Computed values

formula  symmetry  system  theory  remark  result  expt.
chalcopyrite-type CuPN2  -  -  DD-PBE0  -  calculated E_g^dir 3.545 eV  -
RbYIn2Cl6  R3  -  DFT-PBEsol  -  calculated E_g^dir 3.613 eV  -
tetragonal ZrO2  P42/nmc, tetragonal  +1.5% shear strain between [100] and [001]  DFT-HSE06  -  calculated E_g^dir 5.835 eV; E(ε) − E(0) 0.231 meV atom⁻¹; shear stress τ 0.446 GPa  ZrO2 (tetragonal, P42/nmc): smallest direct gap = 5.87 eV (film, nanostructure, 5 nm layers in Al2O3 nanolaminate, Al2O3 absorption subtracted, optical transmission and reflection)
BaZnCu2P2  P-3m1  -  DFT-HSE06  doubtful  calculated E_g^dir 0.642 eV  -
triclinic C6H5FN2  P-1, triclinic  -  HSE06+D3  -  calculated E_g^dir 4.720 eV  -
rhombohedral MgLaPO  R-3m, rhombohedral  -  mBEEF  -  calculated E_g^dir 2.683 eV  -
hexagonal Xe  P63/mmc, hexagonal  at 4.5 GPa  r²SCAN+D3(BJ)-ATM+SOC  -  calculated E_g^dir 6.894 eV  Xe (solid, Fm-3m) at ambient pressure: band gap = 9.28 eV (exciton absorption spectrum)
trigonal Li3FrS2  P-3m1, trigonal  -  DFT-HSE06  -  calculated E_g^dir 3.727 eV; reciprocal of the direction-averaged inverse hole effective mass 2.771 m_0  -